With DFT-HSE06, we obtain for Zr6RuRh (I4/mmm) (-1.2% biaxial strain in the (001) plane) a cell volume per atom of 19.8 A^3/atom.
Calculations on ZnGd3O (R-3m) with LDA+U+SOC yield a magnetization M of 0.00 μB/atom.
Calculations on trigonal In₂B₄PSb₅ (P3m1, No. 156) (+1.5% biaxial strain in the (0001) plane) with r2SCAN+rVV10 yield a lattice strain perpendicular to the (0001) planes of -0.691 %.
With r2SCAN-L, we obtain for tetragonal CeCu₂Si₂ (I4/mmm, No. 139) (remark: doubtful: it includes the strain energy of another functional's geometry) a heat of formation of -0.54 eV per atom.
With DFT-PBEsol, we obtain for Y4InS3 (I4/mmm) a bulk modulus K of 82 GPa.
With PBE0-1/3, we obtain for La7YO12 (Pm) (at 3 GPa) a calculated energy gap of 5.15 eV.
Calculations on ZnN2O6 (Pa-3) (-2.4% uniaxial strain along [110], other dimensions held) with DFT-PBEsol yield a mean NN distance of 1.350 Å, a distance from oxygen to the closest atom in its first coordination shell of 1.257 Å and a longest O–neighbour distance in the first coordination sphere of 1.259 Å.
With DFT-r2SCAN, we obtain for K2SnH5F (I4mm) a cell volume per atom of 15.5 A^3/atom.
With LDA (VWN), we obtain for orthorhombic ZrZnPbAl (Pmmm, No. 47) (-1.6% biaxial strain in the (001) plane) (remark: doubtful) an average Fermi velocity of 5.719 10⁵ m/s.
Calculations on rhombohedral Hg₂Zn₃S₃Te₂ (R3m, No. 160) with MACE-MPA-0 (machine-learned potential) yield a heat of formation of -0.40 eV per atom.
With DFT-r2SCAN, we obtain for triclinic Ag₂CdMg₃Ga₂S₈ (P1, No. 1) (at 8 GPa) a cell volume per atom of 20.3 A^3/atom.
With SevenNet-l3i5 (machine-learned potential), we obtain for hexagonal Co₂Au₂GaSb (P6̄m2, No. 187) a cell volume per atom of 15.8 A^3/atom.
With DFT-PBEsol, we obtain for cubic BaCrSe₃ (Pm3̄m, No. 221) (remark: not the ground state) a D_calc of 5.955 g/cm³, a mean NN distance of 2.662 Å, a lattice parameter along the a axis of 4.917 Å and an average nearest-neighbor distance at the 6-coordinate Cr site of 2.458 Å.
With DFT-PBEsol, we obtain for tetragonal U₂BiN₂ (I4/mmm, No. 139) (+2.4% biaxial strain in the (001) plane) an electronic DOS in a window of about ±0.2 eV centered on the Fermi energy of 1.808 states/eV per atom, a degree of spin polarisation around E_F of 97.68 %, a maximum atom-resolved spin moment of 1.215 Bohr magnetons, a strain energy E_s of 14.99 meV per atom and an average in-plane stress (tensile positive) of 5.161 GPa.
Calculations on tetragonal HfIrSi₅ (P4/mmm, No. 123) with DFT-HSE06 yield a heat of formation of -0.04 eV per atom.
Calculations on tetragonal NaAuC₂ (P4/mmm, No. 123) (+2% biaxial strain in the (001) plane) with DFT-HSE06 yield a calculated energy gap of 2.25 eV.